r2SCAN molecular dynamics run on initially bare Ru(0001), then modified (added Cl: 7.9 per nm²), recoil ejection of RuCl from the surface, kick along the outward normal to the group fragment of 1 Ru and 1 Cl as a whole with ligands that it shared with its neighbours, which has 9 Ru-Ru, 2 Ru-Cl and 2 Cl-Ru bonds to the surface and whose Ru lies 2.09 Å below the highest atom, 0.76 nm² cell at 0 K, one trajectory after a recoil of 10.08 eV finished: kinetic energy of the fragment of 1 Ru and 1 Cl along the normal (at 129.54 fs) = 2.79 eV, kinetic energy of the fragment of 1 Ru and 1 Cl along the normal (at 154.46 fs) = 2.23 eV, kinetic energy of the fragment of 1 Ru and 1 Cl along the normal (at 183.98 fs) = 1.73 eV, kinetic energy of the fragment of 1 Ru and 1 Cl along the normal (at 218.86 fs) = 1.19 eV, kinetic energy of the fragment of 1 Ru and 1 Cl along the normal (at 263.52 fs) = 0.84 eV